column-ordered Sc-substituted AlN (41.7% of cations, whole columns along c) in the layered hexagonal structure with the buckling fixed at zero, Al₂₈Sc₂₀N₄₈ supercell, zero stress
functional: r2SCAN+rVV10
V per cation: 22.43 Å^3
c-to-a ratio: 1.261

polar orthorhombic (Pca21) ZrO2 with Nb on 3.12% of the cation sites and N on 1.56% of the anion sites, stress-free, one quasi-random Zr31NbO63N cell, uniform polarization reversal with oxygen crossing the cation planes, through Pbcm
functional: r2SCAN+rVV10
transition-state volume per cation: 33.02 Å^3
calculated band-gap energy (at the transition state): 3.69 eV

P42/nmc tetragonal ZrO₂ containing 6.25% strontium and 6.25% molybdenum on the metal sites, zero external stress, random alloy modelled by one Zr₂₈Sr₂Mo₂O₆₄ SQS
functional: r2SCAN+rVV10
V per cation: 34.32 Å^3

t-Hf₀.₅Zr₀.₅O₂:Ca (P42/nmc) with 3.12% Ca on the cation sublattice and 1.56% charge-compensating V_O on the O sublattice, epitaxially strained to the (001) plane of the polar phase at -3% biaxial strain, in its own lowest-energy orientation, single Zr₁₆Hf₁₅CaO₆₃ SQS
functional: r2SCAN+rVV10
V per cation: 32.59 Å^3
half the trace of the in-plane stress tensor (tensile positive): -9.4 GPa

polar orthorhombic (Pca21) Hf0.5Zr0.5O2 with La on 6.25% of the cation sites and compensating vacancies on 1.56% of the O sites, (111) film at 0% biaxial strain, one quasi-random Hf15Zr15La2O63 cell, uniform polarization reversal through the tetragonal structure
functional: r2SCAN+rVV10
remark: the tetragonal structure is distorted
transition-state volume per cation: 34.24 Å^3
calculated band-gap energy (at the transition state): 4.44 eV

wurtzite GaN with Sc on 8.33% of the cation sites, (0001) film at 0% biaxial strain, one quasi-random Ga44Sc4N48 cell, uniform polarization reversal through the layered hexagonal structure
functional: r2SCAN+rVV10
transition-state volume per cation: 22.32 Å^3
axial ratio c/a at the transition state: 1.565
calculated band-gap energy (at the transition state): 2.44 eV

t-Hf₀.₅Zr₀.₅O₂:Ba (P42/nmc) with 6.25% Ba on the cation sublattice and 3.12% charge-compensating V_O on the O sublattice, epitaxially strained to the (111) plane of the polar phase at -2% biaxial strain, in its own lowest-energy orientation, single Hf₁₅Zr₁₅Ba₂O₆₂ SQS
functional: r2SCAN+rVV10
remark: the tetragonal cell is distorted, and is tetragonal only on average
V per cation: 33.95 Å^3
half the trace of the in-plane stress tensor (tensile positive): -3.5 GPa

polar orthorhombic (Pca21) HfO2 with Al on 6.25% of the cation sites and compensating vacancies on 1.56% of the O sites, (111) film at -2% biaxial strain, one quasi-random Hf30Al2O63 cell, uniform polarization reversal with oxygen crossing the cation planes, through Pbcm
functional: r2SCAN+rVV10
remark: the polar phase is strongly distorted
transition-state volume per cation: 31.55 Å^3
calculated band-gap energy (at the transition state): 4.08 eV

antipolar Pbca phase of HfO₂ with Ca substituted on 3.12% of the cation sites and 1.56% of the O sites vacant for charge compensation, epitaxially strained to the (001) plane of the polar phase at -2% biaxial strain, in its own lowest-energy orientation, single Hf₃₁CaO₆₃ SQS
functional: r2SCAN+rVV10
V per cation: 33.05 Å^3
half the trace of the in-plane stress tensor (tensile positive): -0.2 GPa

Ge-doped antipolar o-ZrO₂ (Pbca) with Ge on 6.25% of cation sites and 1.56% of O sites vacant without charge compensation, zero external stress, random alloy modelled by one Zr₃₀Ge₂O₆₃ SQS
functional: r2SCAN+rVV10
V per cation: 33.56 Å^3

wurtzite GaN co-doped with Zn (16.7% of cation sites) and Si (16.7% of cation sites), zero stress, single Ga₃₂Zn₈Si₈N₄₈ SQS, lowest-energy unconstrained switching path found, 48 f.u. reversed
functional: r2SCAN+rVV10
transition-state volume per cation: 22.51 Å^3
axial ratio c/a at the transition state: 1.650
calculated band-gap energy (at the transition state): 1.74 eV

Ga₀.₇₅Sc₀.₂₅N:O in the held-flat layered hexagonal structure, O on 6.25% of anion sites, compensating cation vacancies on 2.08% of cation sites, zero external stress, random alloy modelled by one Ga₃₅Sc₁₂N₄₅O₃ SQS
functional: r2SCAN+rVV10
V per cation: 23.01 Å^3
c-to-a ratio: 1.334

wurtzite-type AlN with indium substituted on 33.3% of the cation sites, (0001) epitaxial film, +3% biaxial strain, alloy modeled by one Al₃₂In₁₆N₄₈ SQS, polarization reversal of 48 formula units along the lowest path found without constraints
functional: r2SCAN+rVV10
transition-state volume per cation: 24.92 Å^3
axial ratio c/a at the transition state: 1.546
calculated band-gap energy (at the transition state): 1.94 eV

wurtzite-type ZnO with magnesium substituted on 50% of the cation sites, zero stress, single Zn₂₄Mg₂₄O₄₈ SQS, lowest-energy unconstrained switching path found, 48 f.u. reversed
functional: r2SCAN+rVV10
transition-state volume per cation: 22.71 Å^3
axial ratio c/a at the transition state: 1.370
calculated band-gap energy (at the transition state): 2.52 eV

cation-codoped polar orthorhombic HfO₂ containing Y (6.25% of cation sites) and Ta (6.25% of cation sites), zero external stress, random alloy modelled by one Hf₂₈Y₂Ta₂O₆₄ SQS
functional: r2SCAN+rVV10
V per cation: 33.30 Å^3
average anion off-centering along the polar direction, relative to the fluorite sites: 0.285 Å

polar orthorhombic ZrO₂ (space group 29) with a cation-site Ge fraction of 6.25%, uniform cation-plane-crossing switching path through Pbcm (oxygen crosses), (111) film, ε_biax = +2%, one quasirandom Zr₃₀Ge₂O₆₄ cell
functional: r2SCAN+rVV10
remark: the polar phase is strongly distorted
transition-state volume per cation: 33.93 Å^3
calculated band-gap energy (at the transition state): 3.96 eV